With rVV10, we obtain for HfNbZrS6 (R3) a theoretical bandgap of 0.0 eV.
With GGA-PBEsol, we obtain for Al2BN2P (P3m1) a theoretical bandgap of 0.0 eV.
Calculations on C3I3N3 (R-3c) (at 3 GPa) with optB86b-vdW yield a theoretical bandgap of 2.2 eV.
Calculations on Tl2MgH4 (I4/mmm) with HSE (remark: doubtful) yield a theoretical bandgap of 0.4 eV.
With r²SCAN, we obtain for CrPt5 (P4/mmm) (+1% biaxial strain parallel to (001)) a theoretical bandgap of 0.0 eV.
Calculations on Zr3S2Se2Te2 (P3m1) (at the lattice parameters of Mo3S2Se2Te2) with optB88-vdW yield a theoretical bandgap of 0.0 eV.
Calculations on Fe3Co3Ni (I4mm) (+2.4% biaxial strain parallel to (110)) with HSE yield a theoretical bandgap of 0.0 eV.
Calculations on BaS6 (C2/c) with HSE yield a theoretical bandgap of 1.8 eV.